compound & space group & theory & result \\
\hline
UNaKBr6 & P-31c, #163 & r²SCAN+U & potassium electric field gradient (V_zz) -0.078 ×10²¹ V/m²; asymmetry parameter of the electric field gradient at K 0.00; size of the K NMR quadrupolar coupling C_Q 0.113 MHz; highest K NQR frequency 0.057 MHz; sodium electric field gradient (V_zz) 0.073 ×10²¹ V/m²; asymmetry parameter of the electric field gradient at Na 0.00 \\
calcium diantimonide (CaSb2) & Cmcm, #63 & r²SCAN+rVV10 & imaginary part of the dielectric constant due to interband transitions at 0.5 eV 46; imaginary part of the dielectric constant due to interband transitions at 0.75 eV 41; imaginary part of the dielectric constant due to interband transitions at 1 eV 29; imaginary part of the dielectric constant due to interband transitions at 1.25 eV 22; imaginary part of the dielectric constant due to interband transitions at 1.5 eV 18; imaginary part of the dielectric constant due to interband transitions at 2 eV 14 \\
NpNa5Se6 & C2/m, #12 & r²SCAN+rVV10 & NN Np–Se separation 2.68 Å; NN Na–Se separation 2.90 Å \\
In4Ni2Mg3 & C2/m, #12 & r2SCAN meta-GGA & single-crystal elastic constant C11 50.5 GPa; single-crystal elastic constant C12 51.9 GPa; single-crystal elastic constant C13 47.5 GPa; single-crystal elastic constant C22 101 GPa; single-crystal elastic constant C23 48.4 GPa; single-crystal elastic constant C33 92.5 GPa \\
Pt9Co2Fe & P4/mmm, #123 & r2SCAN meta-GGA & Fermi-level DOS including spin-orbit effects 0.74 per eV per atom; SOC-corrected cohesive energy 5.19 eV atom⁻¹ \\
Ti6ScBi7O24 & P1, #1 & r2SCAN meta-GGA & scandium electric field gradient (V_zz) -3.16 ×10²¹ V/m²; asymmetry parameter of the electric field gradient at Sc 0.70; size of the Sc NMR quadrupolar coupling C_Q 16.8 MHz; highest Sc NQR frequency 3.42 MHz \\
TiAg3Br2F6 & C2/m, #12 & HSE06 hybrid DFT & calculated E_g 0.00 eV \\
PtLi2I6 & R-3, #148 & r²SCAN shifted to the HSE06 gap with spin–orbit coupling & n(E ⊥ c) at 589 nm 3.17; refractive index n_c at 589 nm 3.28 \\